First-principles data

[PBE] Be₁₅Hf₆Co₈ in Fm3̄m: largest spin moment on one atom = 0.000 μB
[PBE+U] GdNiAg₁₂ in Fm3̄c: largest spin moment on one atom = 7.000 μB
[r²SCAN] NaNi₂AgF₇ in C2/c: largest spin moment on one atom = 1.820 μB
[RPBE] PtCo₃SnS₂ in R3̄m: largest spin moment on one atom = 0.841 μB